| compound | system | functional | number of Se lattice sites left unoccupied | number of W lattice sites left unoccupied | final N<sub>int</sub> + N<sub>off</sub>-site + N<sub>antisite</sub> | number of replacement atoms (excluding antisites) | final displacement of the primary knock-on atom [Å] |
|---|---|---|---|---|---|---|---|
| WSe<sub>2</sub> | recoil event initiated on the selenium sublattice, 2H stacking, CN = 3 (W), 150-atom cell, 0 K, cell parameters from r2SCAN+rVV10, launched about 3° from a bond line but away from the bonded atom, 98° off the nearest bond, 133° to c, miss distance 2.3 Å from the Se atom 3.0 Å in front, one MD trajectory, 10.9 eV PKA | r²SCAN molecular dynamics | 1 | 0.00 | 1 | 0.00 | 6.4 |